Relaxed structures from a DFT study of interstitial B at the Si core of the basal 30° Shockley partial in SiC (P63mc)

They can include metastable forms and reference structures, such as a clean host or a free molecule. Learned potentials proposed many of the starting structures, and made any amorphous part.

The defect in the dipole's cell (BC448Si448, net moment 1 μB), relaxed in r2SCAN:
897
Lattice="19.1785 -20.1684 -0.681 18.2296 20.1684 0.7312 0 0 12.3107" pbc="T T T"
Si 11.867 0.265 0.044
C 24.247 -2.781 0.105
Si 20.786 -2.191 0.12
C 15.389 -0.329 0.081
C 17.274 -17.956 0.198
Si 20.838 -17.332 0.201
C 20.892 -5.349 0.238
Si 19.098 -4.726 0.224
C 19.031 -2.831 0.151
Si 15.484 -2.218 0.188
C 15.555 -15.434 0.287
C 20.889 -15.442 0.253
Si 19.115 -14.809 0.263
C 19.143 -12.913 0.292
C 24.503 -12.929 0.319
Si 15.587 -12.288 0.324
Si 20.927 -12.29 0.294
C 15.594 -10.403 0.324
C 20.933 -10.397 0.305
Si 17.37 -9.772 0.302
Si 22.715 -9.763 0.329
C 17.363 -7.878 0.283
C 22.706 -7.86 0.322
Si 15.583 -7.261 0.296
Si 20.918 -7.243 0.284
C 15.561 -5.375 0.268
Si 13.781 -4.755 0.309
Si 24.477 -4.687 0.271
C 13.738 -2.863 0.273
Si 10.25 -2.318 0.336
C 13.808 -12.903 0.361
C 10.26 -10.389 0.423
C 26.29 -10.41 0.396
Si 12.039 -9.774 0.373
C 12.036 -7.892 0.354
Si 10.256 -7.284 0.415
Si 26.283 -7.233 0.423
C 10.252 -5.413 0.42
C 26.281 -5.33 0.417
Si 28.076 -9.78 0.465
C 28.075 -7.872 0.499
Si 8.482 -4.784 0.495
C 8.488 -2.906 0.536
C 31.707 -5.367 0.62
Si 29.934 -4.721 0.577
C 27.196 -2.375 0.601
Si 8.668 0.247 0.593
C 3.227 -2.844 0.672
C 30.043 -2.82 0.677
Si 5.003 -2.22 0.654
Si 31.816 -2.2 0.73
C 5.077 -0.327 0.753
Si 3.33 0.313 0.783
Si 35.431 0.321 0.849
C 31.901 -0.299 0.855
Si 30.161 0.349 0.924
C 3.428 2.203 0.879
Si 7.052 2.786 0.942
C 8.849 2.114 0.991
C 30.208 2.246 1.029
Si 33.743 2.845 0.966
C 7.091 4.683 1.001
Si 5.304 5.337 0.969
Si 7.114 7.856 1.048
Si 28.48 2.967 1.13
Si 10.699 5.293 1.126
Si 32.019 5.375 1.068
C 10.693 7.206 1.131
C 28.49 4.825 1.155
Si 26.712 5.425 1.227
C 26.71 7.302 1.223
Si 12.477 7.845 1.212
Si 28.49 7.906 1.166
C 12.475 9.741 1.225
Si 24.93 10.403 1.224
C 24.933 12.283 1.221
C 24.983 2.295 1.304
C 12.498 4.681 1.26
C 23.176 4.769 1.309
Si 16.075 5.35 1.326
Si 21.399 5.383 1.333
C 16.054 7.245 1.285
C 21.383 7.273 1.304
Si 17.829 7.878 1.304
Si 23.155 7.903 1.278
C 17.823 9.766 1.295
C 23.153 9.781 1.263
Si 14.258 10.383 1.269
Si 19.601 10.402 1.293
C 14.272 12.282 1.293
C 19.612 12.294 1.303
Si 12.493 12.908 1.265
Si 17.838 12.915 1.315
Si 23.164 12.911 1.27
C 17.867 14.804 1.349
C 23.18 14.793 1.303
Si 21.418 15.432 1.342
Si 25.039 0.412 1.41
C 14.338 2.189 1.418
C 19.7 2.222 1.415
Si 12.523 2.784 1.353
Si 17.912 2.841 1.418
Si 23.21 2.887 1.355
C 17.863 4.729 1.353
Si 16.097 15.436 1.353
C 16.152 17.332 1.418
Si 17.937 17.964 1.429
C 23.322 -0.276 1.498
Si 19.794 0.328 1.521
C 18.012 19.86 1.505
C 18.049 -0.318 1.565
Si 14.447 0.299 1.595
C 19.935 -17.958 1.727
Si 18.17 -17.328 1.745
C 16.385 -2.845 1.728
C 21.701 -2.814 1.687
Si 18.137 -2.207 1.68
Si 23.458 -2.161 1.675
C 12.66 -0.352 1.691
C 18.218 -15.439 1.797
Si 16.449 -14.805 1.826
Si 21.794 -14.815 1.801
C 21.82 -12.917 1.832
Si 18.254 -12.289 1.836
C 18.261 -10.401 1.84
Si 20.04 -9.767 1.84
C 14.696 -7.881 1.844
C 20.031 -7.87 1.824
Si 18.247 -7.252 1.815
C 18.223 -5.363 1.776
C 23.582 -5.325 1.814
Si 16.438 -4.738 1.789
Si 21.778 -4.713 1.771
Si 12.825 -2.234 1.805
C 16.473 -12.912 1.854
Si 12.926 -12.275 1.91
Si 23.607 -12.296 1.856
C 12.93 -10.398 1.904
C 23.61 -10.4 1.875
Si 14.704 -9.771 1.865
Si 25.394 -9.771 1.928
C 25.386 -7.865 1.945
Si 12.915 -7.266 1.881
Si 23.6 -7.23 1.865
C 12.895 -5.379 1.864
Si 11.115 -4.758 1.942
C 11.066 -2.832 1.95
Si 9.367 -9.773 1.971
C 9.366 -7.897 1.959
Si 7.593 -7.274 2.02
C 7.602 -5.399 2.045
Si 27.257 -4.758 1.972
C 27.431 -2.873 1.967
Si 28.997 -7.262 2.055
C 29.033 -5.377 2.085
Si 5.844 -4.748 2.107
Si 7.668 -2.258 2.118
Si 32.608 -4.731 2.185
C 5.88 -2.855 2.167
Si 2.357 -2.208 2.224
Si 29.194 -2.198 2.244
C 7.828 -0.367 2.197
C 32.678 -2.832 2.269
Si 34.462 -2.204 2.291
C 2.426 -0.313 2.3
Si 0.674 0.319 2.325
Si 6.028 0.288 2.281
Si 27.635 0.514 2.311
C 34.536 -0.307 2.38
Si 32.777 0.328 2.418
C 6.127 2.175 2.449
Si 4.346 2.82 2.435
C 29.286 -0.309 2.465
C 32.851 2.219 2.503
C 4.396 4.713 2.492
Si 9.781 2.726 2.621
Si 31.097 2.863 2.568
C 9.792 4.643 2.629
C 31.128 4.751 2.613
Si 8.002 5.307 2.564
C 8.011 7.217 2.592
C 27.619 2.345 2.686
Si 29.372 5.417 2.686
C 29.378 7.295 2.697
Si 9.797 7.843 2.661
C 9.795 9.745 2.692
Si 25.856 2.927 2.808
C 25.832 4.798 2.786
Si 13.395 5.326 2.801
Si 24.056 5.403 2.833
C 13.379 7.226 2.766
C 18.722 7.258 2.849
C 24.046 7.287 2.813
Si 15.157 7.863 2.814
Si 20.495 7.889 2.843
Si 25.821 7.907 2.769
C 15.152 9.754 2.814
C 20.49 9.773 2.829
C 25.818 9.78 2.754
Si 11.583 10.376 2.757
Si 16.932 10.393 2.833
Si 22.266 10.406 2.807
C 11.596 12.274 2.789
C 16.945 12.288 2.849
C 22.274 12.293 2.811
Si 15.168 12.91 2.842
Si 20.503 12.917 2.842
C 26.05 -0.276 2.926
C 11.606 2.134 2.895
C 22.348 2.239 2.912
Si 15.235 2.824 2.945
Si 20.569 2.855 2.939
C 15.19 4.713 2.866
C 20.525 4.742 2.884
Si 18.743 5.364 2.885
C 15.2 14.801 2.879
C 20.526 14.802 2.876
Si 18.76 15.436 2.898
Si 22.432 0.346 3.025
C 17.033 2.208 2.967
C 18.807 17.33 2.958
C 15.397 -0.334 3.125
C 20.688 -0.305 3.077
Si 17.141 0.313 3.079
C 19.038 -2.831 3.233
C 24.47 -2.794 3.22
Si 20.799 -2.194 3.205
C 17.275 -17.956 3.276
Si 20.839 -17.332 3.277
C 20.89 -15.442 3.331
Si 19.116 -14.809 3.34
C 15.561 -5.376 3.342
C 20.894 -5.352 3.317
Si 19.101 -4.727 3.304
Si 24.493 -4.698 3.35
C 13.738 -2.867 3.329
Si 15.485 -2.221 3.253
Si 26.28 -2.145 3.269
Si 11.789 0.254 3.292
C 15.556 -15.434 3.364
C 13.809 -12.903 3.439
C 19.143 -12.913 3.37
C 24.501 -12.926 3.397
Si 15.587 -12.288 3.4
Si 20.927 -12.29 3.371
C 15.594 -10.403 3.398
C 20.934 -10.397 3.382
Si 12.039 -9.774 3.449
Si 17.37 -9.772 3.378
Si 22.716 -9.763 3.406
C 12.036 -7.892 3.431
C 17.362 -7.879 3.358
C 22.707 -7.86 3.399
Si 15.583 -7.261 3.373
Si 20.918 -7.243 3.362
Si 13.782 -4.758 3.381
C 10.259 -10.388 3.501
C 26.292 -10.411 3.475
Si 28.078 -9.78 3.543
Si 10.256 -7.286 3.483
Si 26.291 -7.236 3.496
C 10.25 -5.416 3.49
C 26.294 -5.332 3.477
C 28.078 -7.871 3.575
Si 8.479 -4.79 3.584
C 8.475 -2.917 3.647
Si 10.228 -2.316 3.596
C 31.702 -5.365 3.701
Si 29.93 -4.723 3.666
C 3.228 -2.843 3.744
Si 5.005 -2.22 3.724
C 30.019 -2.826 3.781
Si 31.802 -2.194 3.822
C 5.087 -0.326 3.796
Si 3.334 0.313 3.84
Si 8.594 0.262 3.843
Si 35.433 0.322 3.929
C 31.875 -0.296 3.95
Si 30.112 0.349 4.015
C 3.431 2.203 3.953
Si 7.037 2.802 4.027
Si 33.744 2.846 4.045
Si 5.301 5.342 4.048
C 8.813 2.138 4.088
C 30.209 2.237 4.109
C 7.083 4.694 4.08
Si 32.021 5.375 4.145
Si 7.114 7.855 4.127
C 10.217 -0.507 4.159
Si 28.474 2.918 4.213
C 28.487 4.797 4.233
Si 10.701 5.294 4.201
C 10.694 7.207 4.208
Si 28.49 7.909 4.244
C 12.503 4.686 4.331
Si 26.716 5.42 4.306
C 26.713 7.299 4.301
Si 12.477 7.846 4.291
C 12.474 9.744 4.306
C 23.153 9.78 4.34
Si 14.258 10.384 4.348
Si 24.93 10.404 4.3
C 24.934 12.284 4.298
Si 12.49 12.91 4.343
Si 23.164 12.912 4.345
C 25.001 2.254 4.363
Si 12.535 2.795 4.424
Si 23.224 2.868 4.426
C 17.862 4.727 4.431
C 23.184 4.757 4.385
Si 16.074 5.348 4.404
Si 21.405 5.377 4.41
C 16.054 7.244 4.364
C 21.386 7.268 4.382
Si 17.829 7.877 4.382
Si 23.156 7.901 4.355
C 17.823 9.765 4.373
Si 19.601 10.401 4.371
C 14.269 12.283 4.372
C 19.612 12.293 4.381
Si 17.838 12.914 4.393
C 17.867 14.803 4.429
C 23.181 14.794 4.376
Si 16.098 15.436 4.434
Si 21.418 15.433 4.417
Si 25.118 0.356 4.459
C 14.354 2.191 4.49
C 19.696 2.22 4.492
Si 17.909 2.838 4.496
C 16.155 17.331 4.502
Si 17.938 17.964 4.51
C 18.031 -0.317 4.643
C 23.362 -0.289 4.556
Si 19.784 0.325 4.597
C 18.013 19.859 4.585
Si 23.516 -2.175 4.732
C 12.843 -0.367 4.747
Si 14.531 0.298 4.656
C 19.938 -17.959 4.804
Si 18.172 -17.329 4.823
Si 21.787 -4.716 4.845
C 16.375 -2.842 4.805
C 21.737 -2.818 4.752
Si 18.132 -2.207 4.755
C 18.219 -15.439 4.875
Si 16.449 -14.805 4.903
Si 21.791 -14.811 4.88
C 16.473 -12.911 4.932
C 21.819 -12.914 4.91
Si 18.253 -12.289 4.913
Si 23.608 -12.295 4.934
C 18.261 -10.401 4.917
Si 14.709 -9.777 4.942
Si 20.039 -9.768 4.917
C 14.706 -7.894 4.921
C 20.029 -7.871 4.901
Si 18.245 -7.253 4.892
Si 23.602 -7.232 4.943
C 12.928 -5.419 4.941
C 18.219 -5.364 4.853
C 23.59 -5.334 4.892
Si 16.433 -4.737 4.866
C 27.216 -2.741 4.932
Si 12.869 -2.261 4.877
Si 12.927 -12.274 4.987
C 12.931 -10.396 4.981
C 23.612 -10.398 4.953
Si 9.369 -9.768 5.049
Si 25.397 -9.767 5.006
C 9.369 -7.889 5.038
C 25.391 -7.857 5.02
Si 12.932 -7.286 4.958
Si 11.155 -4.838 5.016
Si 27.203 -4.67 5.017
C 11.165 -3.009 5.018
Si 7.592 -7.276 5.099
Si 28.975 -7.235 5.133
C 7.594 -5.404 5.125
C 28.988 -5.331 5.162
Si 5.834 -4.754 5.185
C 5.848 -2.869 5.246
Si 7.605 -2.251 5.2
Si 32.603 -4.728 5.265
C 32.669 -2.833 5.348
Si 2.365 -2.208 5.301
Si 29.048 -2.156 5.268
C 7.616 -0.357 5.298
Si 34.457 -2.202 5.37
C 2.445 -0.312 5.377
Si 0.683 0.319 5.402
Si 5.931 0.304 5.372
C 29.173 -0.266 5.529
C 34.537 -0.306 5.455
Si 32.782 0.33 5.488
C 6.103 2.188 5.529
Si 4.336 2.832 5.515
C 32.852 2.221 5.58
Si 31.098 2.862 5.642
C 4.39 4.72 5.571
Si 8.004 5.308 5.642
Si 9.8 2.739 5.689
C 9.798 4.65 5.707
C 31.129 4.751 5.688
C 8.011 7.218 5.67
Si 9.797 7.844 5.74
C 27.592 2.371 5.767
Si 29.374 5.419 5.753
C 13.377 7.225 5.846
C 29.38 7.297 5.77
Si 25.82 7.911 5.844
C 9.793 9.748 5.771
C 25.819 9.784 5.83
Si 11.577 10.386 5.835
C 10.244 -0.516 5.898
Si 25.837 2.931 5.874
C 15.188 4.712 5.946
C 25.823 4.802 5.86
Si 13.393 5.324 5.882
Si 24.052 5.406 5.908
C 18.723 7.257 5.926
C 24.044 7.29 5.89
Si 15.156 7.863 5.892
Si 20.495 7.888 5.919
C 15.15 9.756 5.892
C 20.49 9.773 5.906
Si 16.931 10.393 5.911
Si 22.266 10.407 5.884
C 11.58 12.293 5.866
C 16.942 12.289 5.927
C 22.275 12.295 5.888
Si 15.165 12.912 5.921
Si 20.504 12.917 5.919
C 25.948 -0.283 6.021
C 11.637 2.153 5.955
C 17.028 2.208 6.047
C 22.353 2.234 5.983
Si 15.23 2.824 6.025
Si 20.572 2.852 6.012
C 20.526 4.74 5.96
Si 18.744 5.364 5.961
C 15.196 14.803 5.958
C 20.528 14.804 5.953
Si 18.762 15.437 5.976
C 18.813 17.331 6.036
C 20.696 -0.307 6.142
Si 22.446 0.339 6.082
Si 27.594 0.553 6.135
C 15.386 -0.329 6.234
Si 11.867 0.265 6.199
Si 17.133 0.314 6.173
C 19.043 -2.832 6.3
C 24.431 -2.798 6.325
Si 15.481 -2.218 6.341
Si 20.808 -2.196 6.266
C 17.275 -17.956 6.354
Si 20.838 -17.332 6.356
C 15.555 -15.433 6.442
C 20.889 -15.441 6.409
Si 19.115 -14.808 6.418
C 19.143 -12.913 6.448
Si 20.927 -12.29 6.45
C 17.362 -7.88 6.437
Si 20.919 -7.244 6.438
C 15.56 -5.376 6.422
C 20.895 -5.352 6.39
Si 19.102 -4.728 6.377
Si 24.478 -4.697 6.436
C 13.735 -2.863 6.427
Si 26.208 -2.132 6.372
C 13.808 -12.902 6.516
C 24.504 -12.928 6.475
Si 15.587 -12.288 6.479
C 15.594 -10.403 6.479
C 20.934 -10.398 6.46
Si 12.04 -9.773 6.528
Si 17.37 -9.772 6.457
Si 22.715 -9.763 6.483
C 12.036 -7.892 6.509
C 22.706 -7.861 6.476
Si 15.582 -7.261 6.451
C 26.288 -5.296 6.547
Si 13.78 -4.756 6.463
Si 10.25 -2.318 6.491
C 10.261 -10.388 6.578
C 26.293 -10.409 6.551
Si 28.076 -9.772 6.62
Si 10.256 -7.284 6.57
Si 26.29 -7.214 6.57
C 10.252 -5.413 6.575
C 28.073 -7.859 6.654
Si 8.482 -4.784 6.651
Si 29.903 -4.7 6.737
C 8.488 -2.906 6.692
Si 8.668 0.247 6.749
C 31.683 -5.352 6.777
C 3.229 -2.844 6.828
C 29.941 -2.801 6.816
Si 5.004 -2.22 6.81
Si 31.765 -2.194 6.88
C 5.078 -0.326 6.908
Si 3.33 0.313 6.939
C 31.885 -0.297 7.011
Si 35.431 0.322 7.004
C 3.428 2.203 7.034
Si 30.144 0.342 7.082
C 8.848 2.114 7.147
Si 7.052 2.787 7.097
Si 33.743 2.846 7.122
Si 5.305 5.337 7.125
C 30.202 2.243 7.182
C 7.091 4.684 7.157
Si 32.019 5.376 7.222
Si 7.115 7.856 7.204
Si 28.48 2.975 7.288
C 28.491 4.831 7.308
Si 10.699 5.294 7.282
C 10.693 7.208 7.287
Si 28.491 7.908 7.32
C 24.988 2.269 7.439
C 12.497 4.681 7.416
Si 26.713 5.433 7.377
C 16.054 7.246 7.441
C 26.711 7.307 7.375
Si 12.476 7.85 7.368
Si 23.155 7.904 7.431
C 12.471 9.75 7.382
C 23.153 9.782 7.417
Si 14.254 10.388 7.425
Si 19.601 10.402 7.447
Si 24.93 10.403 7.378
C 14.262 12.289 7.449
C 24.934 12.283 7.376
Si 12.48 12.921 7.421
Si 23.164 12.911 7.425
Si 25.053 0.372 7.548
Si 12.522 2.785 7.508
Si 23.213 2.878 7.501
C 17.862 4.729 7.507
C 23.178 4.763 7.462
Si 16.075 5.351 7.481
Si 21.4 5.381 7.487
C 21.384 7.271 7.46
Si 17.829 7.878 7.459
C 17.823 9.766 7.45
C 19.612 12.294 7.457
Si 17.837 12.915 7.47
C 17.866 14.804 7.505
C 23.181 14.793 7.458
Si 16.096 15.437 7.511
Si 21.418 15.433 7.497
C 23.322 -0.287 7.647
C 14.338 2.189 7.573
C 19.695 2.221 7.564
Si 17.909 2.841 7.57
C 16.155 17.333 7.576
Si 17.938 17.964 7.586
C 18.043 -0.32 7.713
Si 14.446 0.299 7.749
Si 19.786 0.326 7.664
C 18.012 19.86 7.66
C 21.709 -2.819 7.829
Si 18.131 -2.209 7.823
Si 23.476 -2.174 7.811
C 12.659 -0.352 7.846
C 19.935 -17.958 7.882
Si 18.171 -17.328 7.9
C 18.221 -5.365 7.927
Si 16.437 -4.739 7.941
Si 21.777 -4.717 7.923
C 16.38 -2.846 7.877
C 18.218 -15.438 7.952
Si 16.448 -14.805 7.981
Si 21.794 -14.815 7.957
C 16.473 -12.912 8.01
C 21.82 -12.916 7.987
Si 18.253 -12.29 7.991
Si 23.608 -12.295 8.011
C 18.261 -10.401 7.995
C 23.611 -10.398 8.029
Si 14.704 -9.771 8.02
Si 20.04 -9.768 7.994
C 14.696 -7.881 8
C 20.03 -7.872 7.978
Si 12.915 -7.266 8.036
Si 18.247 -7.253 7.968
Si 23.599 -7.232 8.021
C 12.894 -5.379 8.019
C 23.579 -5.335 7.974
Si 12.825 -2.234 7.959
Si 12.926 -12.274 8.065
C 12.93 -10.397 8.059
Si 9.368 -9.772 8.126
Si 25.396 -9.766 8.079
C 9.366 -7.897 8.114
C 25.387 -7.857 8.089
Si 11.114 -4.758 8.097
Si 27.191 -4.654 8.111
C 11.066 -2.832 8.105
C 27.195 -2.711 8.065
Si 7.594 -7.274 8.176
Si 28.971 -7.225 8.214
C 7.602 -5.399 8.2
C 28.981 -5.316 8.243
Si 5.844 -4.748 8.262
Si 32.595 -4.725 8.339
C 5.881 -2.855 8.322
Si 7.668 -2.258 8.274
C 32.657 -2.827 8.407
Si 2.358 -2.207 8.379
Si 29.057 -2.156 8.37
Si 34.451 -2.201 8.438
C 7.829 -0.367 8.352
Si 6.028 0.287 8.436
C 2.426 -0.312 8.455
C 34.532 -0.305 8.532
Si 0.675 0.32 8.48
Si 27.622 0.561 8.497
C 29.265 -0.283 8.633
Si 32.773 0.33 8.57
C 6.127 2.175 8.604
Si 4.346 2.82 8.59
C 4.396 4.713 8.648
C 32.849 2.221 8.656
Si 31.095 2.866 8.721
Si 8.002 5.307 8.72
C 8.011 7.219 8.748
C 27.609 2.382 8.848
Si 9.781 2.726 8.777
C 9.792 4.643 8.785
C 31.127 4.754 8.766
Si 29.371 5.421 8.841
Si 9.796 7.846 8.816
C 9.792 9.751 8.847
Si 25.843 2.957 8.94
C 25.828 4.819 8.929
C 13.378 7.228 8.92
C 29.378 7.299 8.852
Si 25.82 7.91 8.923
C 25.819 9.782 8.909
Si 11.575 10.389 8.913
C 11.576 12.298 8.945
C 15.19 4.713 9.021
C 20.52 4.746 9.038
Si 13.395 5.327 8.956
Si 18.74 5.366 9.038
Si 24.05 5.414 8.984
C 18.721 7.259 9.003
C 24.043 7.294 8.967
Si 15.157 7.865 8.969
Si 20.492 7.892 8.996
C 15.15 9.757 8.968
C 20.489 9.776 8.983
Si 16.931 10.395 8.988
Si 22.266 10.407 8.962
C 16.941 12.291 9.004
C 22.274 12.294 8.966
Si 15.163 12.914 8.997
Si 20.503 12.917 8.997
C 15.192 14.806 9.033
C 20.527 14.803 9.031
C 26.003 -0.198 9.108
C 11.606 2.134 9.051
C 17.033 2.208 9.121
C 22.336 2.247 9.057
Si 15.235 2.824 9.1
Si 20.561 2.859 9.088
Si 18.761 15.437 9.052
C 18.809 17.33 9.112
C 20.666 -0.306 9.217
Si 17.14 0.313 9.231
Si 22.402 0.353 9.156
Si 20.766 -2.195 9.332
C 15.397 -0.334 9.279
C 17.274 -17.956 9.43
Si 20.839 -17.332 9.432
C 19.017 -2.834 9.374
C 24.39 -2.782 9.392
Si 15.484 -2.222 9.406
Si 11.789 0.254 9.448
C 15.555 -15.433 9.519
C 20.89 -15.442 9.486
Si 19.116 -14.809 9.496
C 19.143 -12.913 9.525
Si 20.927 -12.29 9.527
C 20.933 -10.398 9.538
Si 17.371 -9.772 9.534
C 17.363 -7.879 9.514
Si 15.583 -7.261 9.528
Si 20.917 -7.246 9.515
C 15.562 -5.376 9.497
C 20.889 -5.355 9.467
Si 13.782 -4.758 9.536
Si 19.095 -4.729 9.454
Si 24.475 -4.693 9.513
C 13.738 -2.867 9.484
Si 26.149 -2.051 9.48
C 13.808 -12.902 9.594
C 24.501 -12.925 9.552
Si 15.587 -12.288 9.555
C 15.594 -10.403 9.554
C 26.291 -10.407 9.628
Si 12.04 -9.773 9.604
Si 22.715 -9.765 9.561
C 12.036 -7.892 9.586
C 22.705 -7.863 9.555
Si 10.256 -7.286 9.638
Si 26.284 -7.226 9.641
C 10.25 -5.415 9.645
C 26.275 -5.324 9.616
C 10.26 -10.387 9.657
Si 28.076 -9.774 9.697
C 28.072 -7.863 9.731
Si 8.479 -4.79 9.74
Si 29.91 -4.701 9.821
C 8.476 -2.917 9.803
Si 10.229 -2.316 9.752
C 31.689 -5.356 9.854
C 3.229 -2.843 9.9
C 29.984 -2.804 9.896
Si 5.005 -2.22 9.879
Si 31.78 -2.189 9.955
C 5.087 -0.326 9.951
Si 3.334 0.313 9.995
Si 8.594 0.262 9.998
C 31.874 -0.291 10.101
Si 35.432 0.322 10.081
C 3.431 2.203 10.109
Si 30.117 0.364 10.171
C 8.813 2.138 10.243
Si 7.037 2.802 10.182
Si 33.743 2.847 10.198
C 7.083 4.694 10.236
Si 5.301 5.342 10.203
C 10.217 -0.507 10.315
C 30.207 2.25 10.261
Si 32.02 5.376 10.3
Si 7.114 7.857 10.281
Si 28.471 2.931 10.375
C 28.485 4.808 10.39
Si 10.701 5.295 10.356
C 10.694 7.208 10.362
Si 12.477 7.848 10.444
Si 28.49 7.91 10.399
Si 25.014 0.507 10.542
C 24.96 2.357 10.488
C 12.503 4.686 10.486
C 23.166 4.786 10.538
Si 26.713 5.426 10.459
C 16.053 7.245 10.518
C 21.38 7.278 10.537
C 26.711 7.303 10.456
Si 17.828 7.878 10.537
Si 23.153 7.905 10.51
C 12.472 9.747 10.457
C 17.823 9.766 10.527
C 23.153 9.783 10.495
Si 14.256 10.387 10.502
Si 19.601 10.402 10.525
Si 24.93 10.404 10.456
C 14.265 12.287 10.526
C 19.612 12.294 10.535
C 24.934 12.285 10.453
Si 12.484 12.918 10.499
Si 17.837 12.915 10.547
Si 23.165 12.912 10.501
C 23.181 14.794 10.531
C 14.355 2.191 10.645
C 19.695 2.222 10.647
Si 12.536 2.795 10.579
Si 23.193 2.911 10.571
C 17.861 4.728 10.586
Si 16.074 5.349 10.559
Si 21.393 5.392 10.564
C 17.866 14.804 10.582
Si 16.096 15.437 10.586
Si 21.418 15.433 10.573
C 16.152 17.332 10.648
C 23.304 -0.263 10.687
Si 19.779 0.327 10.749
Si 17.908 2.839 10.651
Si 17.937 17.964 10.661
C 18.012 19.86 10.738
Si 23.373 -2.162 10.835
C 18.028 -0.318 10.798
Si 14.533 0.298 10.812
C 21.649 -2.82 10.887
Si 18.127 -2.207 10.908
C 12.845 -0.367 10.903
C 19.938 -17.959 10.959
Si 18.171 -17.329 10.978
C 18.218 -15.439 11.03
Si 21.791 -14.811 11.035
Si 18.246 -7.252 11.047
C 18.219 -5.362 11.008
C 23.577 -5.333 11.049
Si 16.432 -4.737 11.022
Si 21.769 -4.717 10.998
C 16.372 -2.842 10.96
Si 12.871 -2.261 11.033
Si 16.448 -14.805 11.059
C 16.472 -12.911 11.087
C 21.819 -12.914 11.065
Si 12.926 -12.274 11.143
Si 18.253 -12.289 11.069
Si 23.607 -12.295 11.089
C 12.931 -10.396 11.137
C 18.261 -10.401 11.073
C 23.611 -10.398 11.108
Si 14.709 -9.777 11.098
Si 20.039 -9.767 11.073
C 14.707 -7.893 11.077
C 20.03 -7.87 11.057
Si 12.932 -7.286 11.114
Si 23.598 -7.232 11.097
C 12.928 -5.418 11.097
Si 9.369 -9.768 11.204
Si 25.396 -9.766 11.159
C 9.369 -7.889 11.193
C 25.388 -7.855 11.172
Si 11.155 -4.837 11.171
Si 27.207 -4.747 11.191
C 11.167 -3.008 11.174
Si 7.592 -7.276 11.255
Si 28.986 -7.249 11.292
C 7.594 -5.404 11.281
C 29.01 -5.362 11.323
Si 5.834 -4.754 11.341
B 27.29 -2.786 11.323
Si 32.605 -4.729 11.413
C 5.848 -2.869 11.402
Si 7.605 -2.251 11.356
C 32.672 -2.832 11.483
Si 2.364 -2.208 11.456
Si 34.458 -2.203 11.514
Si 29.141 -2.117 11.481
C 7.616 -0.357 11.453
C 2.445 -0.312 11.531
Si 5.931 0.304 11.528
C 34.541 -0.306 11.608
Si 0.682 0.318 11.557
Si 32.786 0.33 11.639
C 29.201 -0.234 11.688
C 6.103 2.188 11.684
C 32.853 2.222 11.733
Si 4.336 2.832 11.67
C 4.39 4.72 11.726
Si 9.8 2.739 11.844
Si 31.099 2.865 11.796
C 31.128 4.753 11.844
Si 8.004 5.308 11.797
C 8.011 7.218 11.825
C 27.588 2.37 11.921
C 9.798 4.65 11.861
Si 29.372 5.421 11.911
C 29.379 7.298 11.927
Si 9.797 7.844 11.894
C 9.794 9.748 11.924
Si 25.83 2.943 12.028
C 25.82 4.811 12.017
Si 13.393 5.323 12.037
C 13.377 7.224 11.998
C 24.043 7.295 12.046
Si 15.156 7.863 12.046
Si 25.82 7.91 12.002
C 15.151 9.755 12.045
C 25.819 9.784 11.987
Si 11.58 10.38 11.99
Si 22.266 10.407 12.04
C 11.588 12.281 12.023
C 22.275 12.295 12.044
C 10.244 -0.516 12.054
C 25.814 -0.032 12.07
C 11.637 2.153 12.11
C 22.351 2.251 12.14
C 15.189 4.712 12.102
C 20.522 4.745 12.116
Si 18.741 5.366 12.117
Si 24.048 5.414 12.064
C 18.721 7.259 12.081
Si 20.493 7.893 12.076
C 20.489 9.776 12.062
Si 16.932 10.393 12.065
C 16.944 12.289 12.081
Si 15.166 12.911 12.074
Si 20.503 12.917 12.075
C 15.199 14.802 12.11
C 20.528 14.804 12.108
Si 18.761 15.437 12.13
Si 25.75 -1.813 12.158
Si 22.43 0.357 12.238
C 17.031 2.208 12.204
Si 15.232 2.823 12.181
Si 20.568 2.858 12.17
C 18.81 17.332 12.189
C 20.687 -0.303 12.302
Si 17.137 0.314 12.332
Si 27.574 0.534 12.269
